Formula  Symmetry  Theory  Remark  E_form [eV/atom]  experiment
Hf2SSe2Te  No. 156  rVV10  -  -1.24  -
CoSi2 (cobalt silicide)  No. 140  HSE06  -  -0.17  CoSi2 (Fm-3m): formation enthalpy = -24.6 kcal/mol, or -0.356 eV/atom (298 K)
Ge3Sn2C3  No. 42  HSE06  -  0.70  -
intermetallic TiIn3  No. 139  r²SCAN  -  -0.13  -
intermetallic Sc2Cu2Zn  No. 71  r²SCAN  -  -0.30  -
intermetallic Nb3Mo3AlSn  No. 146  optB86b-vdW  -  -0.17  -
BaCaIn2AsP  No. 12  MACE-MPA-0 (machine-learned potential)  -  -0.63  -
β-Al2TiO5  -  LDA  doubtful: it includes the strain energy of another functional's geometry  -3.36  formation enthalpy = -2625.5 kJ/mol (298 K)
Hg3WN4 (mercury tungsten nitride)  No. 121  PBEsol  -  0.47  -
Sr2HfPtO6 (strontium hafnium platinum oxide)  No. 12  GAM  doubtful: it includes the strain energy of another functional's geometry  -2.07  -
Mg2CdZn3S6 (magnesium cadmium zinc sulfide)  No. 156  r2SCAN+D4  doubtful: it includes the strain energy of another functional's geometry  -1.20  -
Cs2Mg2PBi  No. 99  r²SCAN  -  -0.66  -
intermetallic Zr2AuAg  No. 25  r²SCAN  -  -0.27  -
Ti4As5 (titanium arsenide)  No. 87  AM05  doubtful: it includes the strain energy of another functional's geometry  -0.75  -
intermetallic ZrAlZn  No. 107  r2SCAN+SOC  -  -0.31  -
Sc2AsTe  No. 160  SCAN+rVV10  -  -1.42  -
Pb6CdSe7 (lead cadmium selenide)  No. 139  HSE06  -  -0.60  -
InCu3S2 (indium copper sulfide)  No. 12  r²SCAN  -  -0.24  -
Ge4SSe3  No. 166  PET-MAD-S 1.6 (machine-learned potential)  -  -0.14  -
AgCuMn2O4 (silver copper manganese oxide)  No. 187  PBEsol  not the ground state  -1.13  -
ScAuF4 (scandium gold fluoride)  No. 123  WC  -  -2.54  -
intermetallic HfAu2Al  No. 194  HSE06  -  -0.52  -
Cu2ZnSiS2Se2  No. 42  BLYP  -  -0.50  -
In3TiRh4  P4/mmm  PET-OMAD-S (machine-learned potential)  -  -0.56  -